monoclinic hafnium oxide [P21/c, monoclinic], Hf monovacancy, total spin moment of 1 μB in the -1 charge state and 0 μB in the -2 charge state, with a metastable structure in the -2 charge state by r2SCAN + one-dimensional multiphonon theory with HSE06 coupling (remark: one charge is never the lowest (negative U); one vibration describes it poorly; the host also self-traps holes; from an extrapolated curve; near or past the s-wave limit, so it only shows fast capture; such values missed their lab check badly, and real capture can be far faster) → hole trapping cross-section at 300 K, direct multiphonon mechanism, trap charge -2 before capture 2.1e-13 cm²